| Crystal | Symmetry | System | Theory | Specific surface energy [J m⁻²] | expt. |
|---|---|---|---|---|---|
| hexagonal Pt$_3$V | P6$_3$/mmc | (10$\bar{1}$0) surface | r²SCAN | 1.99 | - |
| NaAu2Tl | P63/mmc | (10-11) surface | r²SCAN | 0.46 | - |
| SiO2 | P-4 | (100) surface | GGA-PBEsol | 1.09 | SiO2 (phase not stated): mean surface energy = 0.307 J/m² (silica) |
| orthorhombic Be$_2$ZnSe$_2$S | Imm2 | (010) surface | r²SCAN | 0.53 | - |
| orthorhombic IrRe$_8$W | Amm2 | (010) surface | r²SCAN | 3.16 | - |
| monoclinic Ga$_2$La$_2$PbBaO$_8$ | P2$_1$ | (111) surface | r²SCAN | 0.91 | - |
| Li2ZnNi2TiO6 | C2/m | (10-1) surface | r²SCAN | 0.94 | - |
| orthorhombic Al$_2$Ca$_5$Sb$_6$ | Pbam | (010) surface | r²SCAN | 0.67 | - |
| tetragonal tungsten oxide tetrafluoride (WOF$_4$) | I4 | (120) surface | r²SCAN+rVV10 | 0.16 | - |
| cubic Cr$_2$CuTe$_4$ | Fd$\bar{3}$m | (100) surface | r²SCAN | 0.57 | - |
| monoclinic Al$_3$Au$_9$Sm$_2$ | C2/c | (100) surface | r²SCAN | 1.03 | - |
| orthorhombic SnBrF | Pnma | (012) surface | r²SCAN | 0.14 | - |